Task: estimate the DFT-PBEsol result for the (0 0 1) face of MoSi2-type OsAl2 (film thickness 4.1 Å).
Answer: surface energy 2.11 J/m2

Q: What does SevenNet-0 (machine-learned potential) give for a neutral V-on-Cr antisite (next to 8 Cr) in V3Cr5 (space group Im-3m) (32-atom cell, Cr-rich)?
A: The defect formation energy is 0.11 eV.

Task: estimate the PET-OMAD-S (machine-learned potential) result for Al3BP3As (space group Pmm2).
Answer: bulk modulus 91 GPa

Q: What does DFT-r2SCAN give for Zr substituting for Nb in TiNbCo4Al2 (space group P-4m2) (1 in 4)?
A: The density of states within about 0.4 eV of the Fermi level is 0.744 states/eV per atom.

Task: estimate the DFT-HSE06 result for the (1 0 0) face of V7Mo2 (space group C2/m) (film thickness 13.5 Å).
Answer: density of states within about 0.2 eV of the Fermi level 0.802 states/eV per atom

Q: What does PET-MAD-S 1.6 (machine-learned potential) give for the (11-20) face of Mg4PtSi2 (space group R-3m) (film thickness 11.0 Å)?
A: The surface energy is 0.99 J/m2.

Task: estimate the PET-MAD-S 1.6 (machine-learned potential) result for ordered Mg0.3Zn0.1Cd0.6S0.2Te0.8 (space group P1).
Answer: shear modulus (Hill average) 14.81 GPa, Young's modulus (Hill average) 39.66 GPa, highest zone-centre vibration of the computed cell 333.7 cm⁻¹, energy of mixing from Mg2Cd3STe4 and Zn2Cd3STe4 in the Imm2 structure 0.842 meV/atom, Poisson's ratio (Hill average) 0.339 and longitudinal speed of sound in a polycrystal 3.494 km/s

Q: What does DFT-r2SCAN give for Ba2LiAg3In4 (space group P-4m2)?
A: The reflectance at 589 nm is 64.03 %, the refractive index at 589 nm is 1.693, the extinction coefficient at 589 nm is 3.402, the refractive index at 193 nm is 0.826 and the extinction coefficient at 193 nm is 1.577.

Task: estimate the rVV10 result for V2CdCl6 (space group C2/m) (remark: not the ground state).
Answer: net moment 0.67 μB/atom

Task: estimate the r2SCAN+D3(BJ)-ATM+SOC result for Mo substituting for Nb (15-fold site) in Nb4Cu3 (space group Cmmm) (1 in 16).
Answer: density of states within about 0.4 eV of the Fermi level 0.847 states/eV per atom

Q: What does r2SCAN+D3(BJ) give for the (100) surface of In3Ga2As5 (space group C2) (14.0 Å film)?
A: The surface energy is 1.14 J/m2.

Q: What does vdW-DF2 give for W2Mo5 (space group I4/mmm)?
A: The density of states within about 0.4 eV of the Fermi level is 0.616 states/eV per atom.

Q: What does DFT-r2SCAN give for the (10-10) surface of Ta2C (space group P-31m) (12.4 Å film)?
A: The mean distance to the nearest neighbour is 2.136 Å, the distance between the film's outermost nuclei is 10.71 Å and the shortest distance between two atoms is 2.066 Å.

Q: What does DFT-PBEsol give for TaNb2WC4 (space group R3m)?
A: The lowest optical phonon at the zone centre (negative if imaginary) is 75.32 cm⁻¹.

Q: What does r2SCAN+SOC give for Ba4SrSn3O12 (space group Im-3m)?
A: The density of states within about 0.4 eV of the Fermi level is 0.777 states/eV per atom.

Task: estimate the PBEsol+SOC result for a 2D form of CuF3 (space group C2/m) (thickness 1 layer).
Answer: net moment 0.50 μB/atom

Q: What does r2SCAN+rVV10 give for ordered Sn0.5Ge0.5Se0.25Te0.75 (space group Pm)?
A: The mean electron mass is 0.19 m_e.

Q: What does rVV10 give for a 2D form of TiVSn2S8 (space group P2/m) (thickness 1 layer)?
A: The net moment is 0.05 μB/atom.

Q: What does DFT-r2SCAN give for a neutral N vacancy in willemite-II Si3N4 (space group I-43d) (28-atom cell)?
A: The net spin moment of the cell is 1 μB and the largest spin moment on one atom is 0.103 μB.

Task: estimate the DFT (LDA) result for Sb substituting for Sn (Sb_Sn) (site 2 of 4) in ordered Sn0.4Ge0.2Si0.4 (space group P1) (1 of 12 replaced) (remark: doubtful: it includes the strain energy of another functional's geometry).
Answer: substitution energy 0.54 eV

Task: estimate the rSCAN result for Ga substituting for Sn in WSnO4 (space group P213) (1 in 4) (remark: doubtful: it includes the strain energy of another functional's geometry).
Answer: substitution energy 0.99 eV

Task: estimate the HSEsol result for Ti substituting for Al (Ti_Al) (6-fold site) in Bi2Al4O9 (space group Pbam) (1 of 8 replaced).
Answer: calculated widest gap near the Fermi level 2.807 eV, calculated gap between filled and empty levels 1.093 eV, net spin moment of the cell 1 μB and largest spin moment on one atom 0.732 μB

Task: estimate the DFT-HSE06 result for a neutral Ga-on-B antisite defect (Ga_B) in Ga4BAs5 (space group I-4) (40 atoms per supercell, pure elements as reference) (remark: doubtful: it includes the strain energy of another functional's geometry).
Answer: defect formation energy -0.83 eV

Q: What does DFT-PBEsol give for Bi substituting for Mo in Mo3Ir (space group Pm-3n) (1 in 24)?
A: The substitution energy is 2.53 eV.